First-principles data

When the reaction (CH3)2NNH2* → N(CH3)2* + NH2* on Ru(0001) precovered with 1.9 (MeCp) per nm² (1.59 nm² cell) is calculated with harmonic transition-state theory on RPBE//rev-vdW-DF2 (remark: any barrier to entering the layer is left out; may be too fast, as any rise to the separated fragments isn't counted), the log10 γ (reaction probability per gas-phase collision with the surface, no blocking by the layer, 300 °C) is -9.5.
When the reaction Mo(PhMe)2* → Mo(cyclo[C(CH2)CHCHCHCHCH])(PhMe)* + H* on Mo(110) precovered with 9.1 CO per nm² (slab area 1.75 × 10⁻¹⁴ cm² per cell) is calculated with harmonic transition-state theory on r²SCAN+rVV10//rev-vdW-DF2 (remark: the same calculation in rev-vdW-DF2 missed its lab check on clean surfaces' barriers; any barrier to entering the layer is left out; may be too fast, as any rise to the separated fragments isn't counted), the log10 γ (reaction probability per gas-phase collision with the surface, no blocking by the layer, 300 °C) is 0.0.